Computed values

formula	space group	system	functional	result
Ba2GaSe	Cmcm	(001) face, 9.1 Å film	DFT-r2SCAN	calculated energy gap 0.00 eV
PtAu4	I4/m	(101) face, 6.9 Å film	BEEF-vdW	electronic density of states near the Fermi level (within about 0.2 eV) 0.337 states/eV per atom